Simulation summary

Task: estimate the r²SCAN+D3(BJ) result for a sheet of HfZrSe4 (C2/m) (2 layers).
Answer: average nearest-neighbor distance ⟨dNN⟩ 2.669 Å, thickness between the outermost atoms 9.336 Å and mean spacing of neighbouring layers 6.207 Å

Q: What does GGA-PBEsol give for a (100)-oriented film of Co4Pd3 (approx. thickness: 10 Å, orientation: {211} (parent cubic basis), substitution: Ir for outermost Pd)?
A: The average nearest-neighbor distance ⟨dNN⟩ is 2.443 Å, the thickness between the outermost atoms is 8.706 Å and the separation between a replacement atom and the closest atom in the rest of the thin film is 2.474 Å.